| Crystal | System | Functional | Remark | Number of orders of magnitude by which the uptake rate on bare Si exceeds that on Al$_2$O$_3$ at 250 °C | Number of orders of magnitude by which the uptake rate on bare Si exceeds that on Al$_2$O$_3$ at 400 °C | Number of orders of magnitude by which the uptake rate on bare Si exceeds that on Al$_2$O$_3$ at 550 °C |
|---|---|---|---|---|---|---|
| bare buckled-dimer Si(100)-p(2×2) vs a-Al$_2$O$_3$ (7.2 OH/nm²) | initial uptake of SnCl4 with no inhibitor, at 10 Pa precursor | transition-state theory on r²SCAN+rVV10 (no better than guessing on published processes) | this method missed its lab check on sticking probabilities; first steps on ideal surfaces, not a film's selectivity; one patch of a glass that a learned potential made; the slab has a lower form; this approach missed its lab check on selectivity; uptake on bare Si may be too high | 0.0 | 0.0 | 0.3 |